monoclinic gallia, Be–Ti defect pair (BeGa–TiGa), charge state +1, total spin 1/2, on two Ga sites coordinated by 4 and 6 O atoms at average distances of 1.84 and 2.00 Å respectively, approximate point group Cs by DD-PBE0 on HSE06 geometries => total beryllium spin population -0.01 electrons, total gallium spin population -0.01 electrons, total oxygen spin population 1.02 electrons, total titanium spin population 0.00 electrons
wurtzite GaN (P63mc), Be on Ga's site next to Mn on Ga's site, charge -1, spin 2, about Cs symmetry by DD-PBE0 on HSE06 geometries => total beryllium spin population 0.01 electrons, total gallium spin population 0.10 electrons, total manganese spin population 3.78 electrons, total nitrogen spin population 0.10 electrons
diamond cubic Si (Fd-3m), interstitial Be, charge +1, spin 1/2, about D3d symmetry by DD-PBE0 on HSE06 geometries => total beryllium spin population 0.32 electrons, total silicon spin population 0.68 electrons